First-principles data

## an extra Ta atom in hydrogenated amorphous silicon nitride (SiN:H) with 20% H, charge +3, mean over cells' lowest sites
r2SCAN results
remark: this method missed its lab check; the glass is a bond-switching model
first-neighbour distance of the Ta atom: 1.88 angstrom

## hexagonal Ti (P63/mmc), Ta_Ti at the prismatic ⟨a⟩ edge dislocation, b = 1/3⟨11-20⟩, ξ ∥ [0001], gliding on (1-100), periodic images of the defect 9.2 Å apart along the line
PBEsol results
Ta nearest-neighbour distance in bulk: 2.86 angstrom
q_Löwdin(Ta), bulk: -0.27 e